Within HSE06, Pt on Si's site next to S on Si's site in diamond cubic Si in Fd-3m (charge +1, spin 1/2, about C1 symmetry, nucleus: Si with 4 Si at 2.35 to 2.37 Å, 5.92 Å from the atom with the most spin) is found to have a ∫(ρ↑ − ρ↓) dV over the atom's Voronoi cell of 0.028 electrons, a l = 0 projected spin population in the atom's PAW sphere of 0.003 electrons, a local p-channel spin population (PAW-sphere projection) of 0.011 electrons and an atomic d spin population ρ_d (PAW sphere) of 0.001 electrons.
The point defect Se_C in cubic diamond (C) (charge state +1, 1 unpaired electron, free-carrier scattering neglected, defect concentration 1 × 10²⁰ cm⁻³) was studied in HSE06 (partly with r2SCAN force constants) + T-matrix and Boltzmann transport (remark: the same calculation in r2SCAN missed its lab check on dopants that give free carriers; leaves out scattering by the defect's spin or reorientation; from a small supercell, whose images affect the defect strongly), where its lattice thermal conductivity at 300 K with defect scattering from the mass difference only equals 642 W m⁻¹ K⁻¹ and its lattice thermal conductivity κ_L at 300 K including only the force-constant perturbation of the defect equals 532 W m⁻¹ K⁻¹.
La diffusion via vacancies in Pd2Si (palladium silicide) in P-62m (on the Pd sublattice, in a pair with one Pd vacancy) was studied in optB86b-vdW on r2SCAN geometries (remark: the same calculation in r2SCAN missed its lab check; the whole cell distorts, so it may depend on the cell's size), where its activation energy for diffusion with a frozen-in vacancy concentration equals 0.79 eV.
a SiBrCH3 surface species on C54-TiSi2(131) with Si and Ti in the outermost layer (axis lengths a < b < c) was studied in rev-vdW-DF2 (remark: some starts fell apart, so it may be short-lived), where its shortest interfacial Si–Ti bond, adsorbate Si to surface Ti equals 2.40 Å, its shortest bond from adsorbate Si to surface Si equals 2.45 Å, its shortest interfacial Br–Ti bond, adsorbate Br to surface Ti equals 2.52 Å, its C–H bond length in the adsorbate equals 1.10 Å, its C–Si bond length in the adsorbate equals 1.89 Å and its Si–Br bond length in the adsorbate equals 2.66 Å.